Task: estimate the HSE result for V5W3 (Cmmm, #65).
Answer: bulk modulus B 250 GPa

Q: What does MACE-MPA-0 (machine-learned potential) give for MnRhCoGa (F-43m, #216)?
A: The bulk modulus B is 183 GPa.